Task: estimate the PBEsol result for orthorhombic Sc2S2Te (space group Immm) ((100) biaxial strain, ε = +3%) (remark: doubtful).
Answer: static dielectric constant 23.5

Q: What does r2SCAN+SOC give for rhombohedral BaCaPdGa (space group R3m) (remark: doubtful)?
A: The Fermi velocity averaged over the Fermi surface is 3.010 10⁵ m/s.

Q: What does r2SCAN+rVV10 give for tetragonal Mg2CoPtSb2 (space group P-4m2) (remark: doubtful: it includes the strain energy of another functional's geometry)?
A: The mixing energy relative to MgCoSb and MgPtSb in the F-43m structure is -8.898 meV per atom.

Q: What does WC give for AlYO3 (space group R-3)?
A: The hole effective mass mh* harmonically averaged over directions is 1.664 m_0.

Task: estimate the r2SCAN result for cubic MnCo (space group Pm-3m) ((110) biaxial strain, ε = +3.6%) (remark: without LO-TO splitting).
Answer: maximum zone-center phonon frequency (no LO-TO splitting) 280 cm^-1

Q: What does LDA+SOC give for tetragonal Co2Pt2IrAl (space group P4mm)?
A: The D(E) averaged from about 0.2 eV below to about 0.2 eV above EF is 1.169 states/eV per atom, the maximum atom-resolved spin moment is 1.765 μB and the largest orbital moment magnitude on any atom is 0.085 μB.

Task: estimate the r2SCAN result for tetragonal CuRh3 (space group I4/mmm).
Answer: formation energy per atom 0.03 eV per atom

Q: What does WC give for orthorhombic CoFeB2 (space group Amm2) (remark: doubtful: it includes the strain energy of another functional's geometry)?
A: The formation energy per atom is -0.41 eV per atom.

Q: What does optB88-vdW give for tetragonal In2CdF4 (space group I4/mmm)?
A: The frequency of the lowest Γ-point optical mode (negative values denote imaginary frequencies) is 57.29 cm^-1.

Task: estimate the LDA result for rhombohedral Sb2Se2Te (space group R3m) (uniaxial ε_[0001] = -3%, ε⊥ = 0) (remark: without LO-TO splitting).
Answer: maximum zone-center phonon frequency (no LO-TO splitting) 191 cm^-1

Q: What does HSE06+BSE give for rhombohedral CdCN2 (space group R-3m) ((11-20) biaxial strain, ε = +1.6%)?
A: The lowest direct exciton binding energy is 0.419 eV and the RI at 589 nm (incl. excitons) is 2.150.

Q: What does MACE-MPA-0 (machine-learned potential) give for monoclinic CdInGaSe2Te2 (space group C2) (uniaxial strain ε = -1.2% along [001])?
A: The volume per atom is 32.4 Å3/atom.